First-principles data

At the r²SCAN level, 4H-copper (P6₃/mmc, #194) shows a lightness (L*) of 87, a CIE a* of -1, a CIE b* of 6 and a C* of 6.
At the r²SCAN level, La₂Ru₃Ge (R-3m, #166) shows a lightness (L*) of 79, a CIE a* of 2, a CIE b* of 3 and a C* of 4.
According to r2SCAN+rVV10, BaIn₂As₂ (P6₃/mmc, #194) has a lightness (L*) of 71, a CIE a* of -1, a CIE b* of -5 and a C* of 5.
According to r²SCAN, SrCa₃Ir (C2/m, #12) has a lightness (L*) of 75, a CIE a* of 5, a CIE b* of 5 and a C* of 7.
At the r²SCAN level, Ca₂Ni₃PdSb₄ (P-4m2, #115) shows a lightness (L*) of 70, a CIE a* of 10, a CIE b* of 6 and a C* of 11.
At the r²SCAN level, TiNi₄Zn (F-43m, #216) shows a lightness (L*) of 82, a CIE a* of -3, a CIE b* of -1 and a C* of 3.
At the r²SCAN level, Y2Rh3IrSi4 (P-4m2) shows a lightness (L*) of 77, a CIE a* of -4, a CIE b* of 10 and a C* of 11.
According to r²SCAN, BaCu₃S₃ (Pm-3n, #223) has a lightness (L*) of 49, a CIE a* of -2, a CIE b* of -16 and a C* of 16.
At the r²SCAN level, SrCu₂As₂ (P4/nmm, #129) shows a lightness (L*) of 61, a CIE a* of 5, a CIE b* of -11 and a C* of 12.
According to r²SCAN, Ac₂TlIn (Fm-3m, #225) has a lightness (L*) of 85, a CIE a* of 3, a CIE b* of 0.00 and a C* of 3.
According to r²SCAN, YNi₂Ge (R-3m, #166) has a lightness (L*) of 79, a CIE a* of 3, a CIE b* of 10 and a C* of 10.
According to r²SCAN, antiperovskite Sc3InC (Pm-3m) has a lightness (L*) of 74, a CIE a* of -1, a CIE b* of -9 and a C* of 9.
According to r²SCAN, Pd₈Ga₂As (C2/m, #12) has a lightness (L*) of 78, a CIE a* of 1, a CIE b* of 4 and a C* of 4.
At the r²SCAN level, Fe₂TiSb (Fm-3m, #225) shows a lightness (L*) of 75, a CIE a* of 1, a CIE b* of -4 and a C* of 4.
According to r²SCAN, HfCu₆Zn₅ (Cmmm, #65) has a lightness (L*) of 84, a CIE a* of -1, a CIE b* of 2 and a C* of 2.
At the r²SCAN level, Y₄ZnS₃ (I4/mmm, #139) shows a lightness (L*) of 69, a CIE a* of 4, a CIE b* of 6 and a C* of 7.
At the r²SCAN level, MgPt₂ (Pnma, #62) shows a lightness (L*) of 84, a CIE a* of 0.00, a CIE b* of 5 and a C* of 5.
According to r²SCAN, Zr₂In₉ (P-3m1, #164) has a lightness (L*) of 84, a CIE a* of -1, a CIE b* of 3 and a C* of 3.
According to r²SCAN, Ca₂Pd₅Al₂Sn (P4/mbm, #127) has a lightness (L*) of 80, a CIE a* of 2, a CIE b* of 8 and a C* of 8.
At the r²SCAN level, Hf₃Zn₃Al (Imm2, #44) shows a lightness (L*) of 73, a CIE a* of 1, a CIE b* of 1 and a C* of 2.
According to r²SCAN, Rh₂Cm₂O₇ (Fd-3m, #227) has a lightness (L*) of 53, a CIE a* of -2, a CIE b* of -15 and a C* of 15.
At the r²SCAN level, Y₃Cu₃Ga₈ (Immm, #71) shows a lightness (L*) of 81, a CIE a* of 1, a CIE b* of 0.00 and a C* of 1.
According to r²SCAN, ordered IrSn₀.₂₅Si₀.₇₅ (Pm, #6) has a lightness (L*) of 71, a CIE a* of 0.00, a CIE b* of -2 and a C* of 2.
According to r²SCAN, CuAu₃Al₂ (C2/m, #12) has a lightness (L*) of 83, a CIE a* of 1, a CIE b* of 2 and a C* of 3.